formula, space group, method, volume per atom [Å3/atom]
Li2CdZnP2, R3m, HSE06, 17.3